{"formula": "CoGeTe3", "sg": "#148", "case": "at a temperature of 300 K", "xc": "r2SCAN+rVV10", "median MFP of heat-carrying phonons [nm]": 130, "median speed of heat-carrying phonons [km/s]": 2.4, "median τph (heat carriers) [ps]": 52}
{"formula": "1111-type FeCaAsF", "case": "at a temperature of 600 K", "xc": "DFT (r2SCAN)", "median MFP of heat-carrying phonons [nm]": 9.0, "median speed of heat-carrying phonons [km/s]": 2.4, "median τph (heat carriers) [ps]": 4.3}
{"formula": "IrScBa3O6", "sg": "#167", "case": "at a temperature of 300 K", "xc": "DFT (r2SCAN)", "median MFP of heat-carrying phonons [nm]": 32, "median speed of heat-carrying phonons [km/s]": 2.6, "median τph (heat carriers) [ps]": 13}
{"formula": "RhAsS", "sg": "#198", "case": "at a temperature of 300 K", "xc": "DFT (r2SCAN)", "median MFP of heat-carrying phonons [nm]": 140, "median speed of heat-carrying phonons [km/s]": 3.4, "median τph (heat carriers) [ps]": 34}